DFT results

When monoclinic Ge$_3$TeI$_2$Br$_2$ (space group C2) is calculated with HSE06, the calculated least direct gap is 1.92 eV. We ran HSE06 on rhombohedral NaAlS$_2$ (space group R$\bar{3}$m) and found that its calculated least direct gap is 4.08 eV. When orthorhombic CsTaWO$_6$ (space group Ima2) (ISPIN = 1) is calculated with r2SCAN, the volume is 15.7 Å³/atom. We ran r2SCAN on monoclinic K$_2$Hf(BO$_3$)$_2$ (space group P2$_1$/m) and found that its volume is 13.8 Å³/atom. We ran r2SCAN on monoclinic LiCdInO$_3$ (space group C2/c) and found that its density is 6.71 g/cm³, its energy above competing phases is 31 meV/atom and its cohesive energy is 3.95 eV/atom. We ran PBEsol on rhombohedral Rb$_3$AsSe$_4$ (space group R3c) and found that its density is 3.95 g/cm³. When cubic Li$_2$MgTl (space group F$\bar{4}$3m) is calculated with r2SCAN, the logarithmic mean energy of the phonons that couple in r2SCAN is 12.0 meV, the London penetration depth without defects in r2SCAN is 37 nm, the coherence length without defects in r2SCAN is 7139 nm and the product of λ and the phonons' mean square energy in r2SCAN is 179 meV². When Hg2Cd (space group P6/mmm) is calculated with r2SCAN, the formation energy is 0.02 eV/atom.